Formula & Symmetry & Theory & Result \\
\hline
Y4Mg3Rh2 & P2/m & r²SCAN & ε″ (interband, 3 eV) 8.6; ε″ (interband, 5 eV) 5.2 \\
Al8PtSc2 & P4/mmm, no. 123 & r²SCAN & average volume per atom 17.2 Å³/atom \\
NpNa2RbCl6 & R3, no. 146 & r²SCAN+rVV10 & magnitude of the spin contribution to the neptunium magnetic moment in the presence of SOC 3.56 μB; total spin magnetization with SOC 3.88 μB per formula unit \\
Mn3YBa4O12 & R-3m, no. 166 & r²SCAN+U & calculated bandgap 0.00 eV \\
Rh5Sc2Ge & Pbam, no. 55 & r²SCAN & elastic tensor component C44 106 GPa; elastic tensor component C55 110 GPa; elastic tensor component C66 64.4 GPa \\
AlGa3Pd4Ca2 & P-4m2, no. 115 & r²SCAN & Pd 4d orbital occupancy per atom 9.3; centroid of the occupied Pd 4d PDOS (EF = 0) -3.63 eV; Ga 4s orbital occupancy per atom 1.3; centroid of the occupied Ga 4s PDOS (EF = 0) -6.61 eV; Ga 4p orbital occupancy per atom 2.3; centroid of the occupied Ga 4p PDOS (EF = 0) -2.92 eV \\
MgSc3O & Cmcm, no. 63 & r²SCAN & unscreened intraband plasma energy 2.52 eV; lowest of the three principal unscreened plasma energies 1.38 eV; lowest plasmon energy 8.85 eV; LSPR quality factor −ε′/ε″ (λ = 633 nm) 0.27; solar absorptivity of the opaque material 46 %; visible light transmittance of a 10 nm film 38 % \\
Ga3AuSr4 & Pmm2, no. 25 & r²SCAN & density of states at the Fermi level 0.79 per eV per atom \\